DFT results

We ran DFT-PBE on hexagonal NbTa2N3 in No. 190 (remark: doubtful: it includes the strain energy of another functional's geometry) and found that its E_form is -1.18 eV atom⁻¹.